crystal	space group	case	method	remark	result
Ag₂CuAl₂	C2/m	-	PET-OMat-S (machine-learned potential)	-	Voigt–Reuss–Hill shear modulus 22.55 GPa; modulus of elasticity (Hill average) 62.71 GPa; νH 0.391; longitudinal sound velocity vl (polycrystalline) 4.204 km s⁻¹; polycrystalline transverse sound velocity 1.781 km s⁻¹; Debye temperature (elastic) 240.1 K
Ni₂Cu₂In₅Bi	P3m1	-	r2SCAN+rVV10	-	density of electronic states g(E) within roughly 0.2 eV on either side of the Fermi level 0.346 states/eV per atom
Co6Pd5Ni	Immm	-	EAM (force field)	doubtful: it relaxed to a cell whose proportions differ from the given one's by over 8%	Voigt–Reuss–Hill shear modulus 58.68 GPa; modulus of elasticity (Hill average) 158.8 GPa; νH 0.353; longitudinal sound velocity vl (polycrystalline) 5.051 km s⁻¹; polycrystalline transverse sound velocity 2.404 km s⁻¹; Debye temperature (elastic) 343.6 K
HoGa2	Fd-3m	-	MACE-MPA-0 (machine-learned potential)	-	heat of formation -0.6 eV per atom
Ta7CrAu4	I4mm	-	v2-sregTM	-	density of electronic states g(E) within roughly 0.4 eV on either side of the Fermi level 0.604 states/eV per atom
Li4OBr2	I4/mmm	+2% biaxial strain in the (110) plane, other dimensions held	r2SCAN-L	doubtful: the differences between the cells may be largely numerical noise or rounding	strain energy Es 1.745 meV per atom
MnCoHfSi₂	I4̄m2	-	PBEsol	without LO-TO splitting	highest Γ-point phonon frequency 485 cm-1
Hf₂CSe MAX phase	-	-	HSE03	-	calculated bandgap energy 0.0 eV
Hf₃Sn	Pm3̄n	-	PBEsol	-	density of electronic states g(E) within roughly 0.2 eV on either side of the Fermi level 1.186 states/eV per atom; Voigt–Reuss–Hill shear modulus 43.54 GPa; modulus of elasticity (Hill average) 116.3 GPa; C11 230.9 GPa; C12 61.83 GPa; C44 26.97 GPa
CoNi2	P-3m1	-	PBEsol	-	lowest zone-centre optic mode frequency (negative when imaginary) 125.1 cm-1
ordered Hf₀.₅Zr₀.₅Zn₆In	I4/mmm	-	PBEsol	-	density of electronic states g(E) within roughly 0.4 eV on either side of the Fermi level 0.428 states/eV per atom; Voigt–Reuss–Hill shear modulus 30.31 GPa; modulus of elasticity (Hill average) 81.41 GPa; C11 166.8 GPa; C12 33.91 GPa; C13 69.94 GPa
TiFe₄In	F4̄3m	(111) in-plane biaxial strain of +0.8%	r2SCAN	doubtful	cell volume per atom 14 Å^3/atom
V₂MoFe	Fm3̄m	-	r2SCAN+rVV10	-	calculated bandgap energy 0.0 eV
ordered Mg₂Sc₃Hf₀.₅Zr₀.₅	I4/mmm	-	LDA	-	density of electronic states g(E) within roughly 0.4 eV on either side of the Fermi level 1.188 states/eV per atom
Fe₃CoNi₁₂	P4/mmm	-	SevenNet-0 (machine-learned potential)	without LO-TO splitting	highest Γ-point phonon frequency 297 cm-1
Ru4PtNi	Pm	Pm order	HSE06	-	calculated bandgap energy 0.0 eV